[r2SCAN ΔSCF] diamond-cubic germanium, substitutional rhodium (Rh(Ge)), at the measured lattice, charge +1, atom: Ge with 1 Rh at 2.37 Å and 3 Ge at 2.48 Å, 2.4 Å from the defect (remark: such values missed their lab check; one k-point can split like atoms by about 0.3 eV): initial-state part of the Ge 2p shift (relative to the perfect crystal) = 0.14 eV